* the aqueous cleavage of the Si-Ge bond of SiH2(GeH3)-GeH3 (a cluster model of SiGe) by HF2⁻, 4 further explicit waters, etchant at 1 mol/L, associative path: ωB97M-V/SMD//B3LYP-D4 (remark: this method missed its lab check) Eel(TS4, H transfer) − Eel(separated reactants) 10.2 kJ mol⁻¹, Eel(product complex) − Eel(separated reactants) -101.5 kJ mol⁻¹